DFT results

Al5PSb3As (space group Cm)
functional: revPBE+D3(BJ)
remark: doubtful: it includes the strain energy of another functional's geometry
mixing energy relative to Al5PAs4 and Al5PSb4 in the Imm2 structure: 9.897 meV/atom